Calculated properties

We ran HSE06 on Na3Zr2Sn2N5 (P3m1) and found that its calculated least direct gap is 1.84 eV.
We ran HSE06 on KCuS (Pnma) and found that its calculated least direct gap is 2.62 eV.
We ran HSE06 on K3AgO2 (P42/mcm) and found that its calculated least direct gap is 2.92 eV and its density is 3.47 g/cm³. In the lab, K3AgO2 (P212121) shows a density of 3.45 g/cm³ (single crystal).
When LiCu3HfSe4 (P-43m) is calculated with HSE06, the calculated least direct gap is 2.89 eV.
When LiFeF4 (I41md) is calculated with r2SCAN+U, the calculated least direct gap is 3.85 eV.
When MoSi2N4 (P63/mmc) is calculated with HSE06, the calculated least direct gap is 2.59 eV.
We ran HSE06 on Rb4N5S2(N3) (Pmm2) and found that its calculated least direct gap is 3.07 eV.
When Hg3(AsO4)I (Pc) is calculated with HSE06+D3, the calculated least direct gap is 2.33 eV, the density is 9.26 g/cm³ and the energy above competing phases is 25 meV/atom.